PBEsol predicts that Cu1 In1 Th1 in F-43m, cubic has a formation energy from the elements of -0.29 eV per atom.
r2SCAN+U gives Ba1 Co1 O5 Y2 in Pnma, orthorhombic a largest atom-resolved magnetic moment of 2.50 Bohr magnetons, a spontaneous magnetization of 0.00 T and an E(lowest non-FM order) − E(FM) of -1 meV per magnetic atom.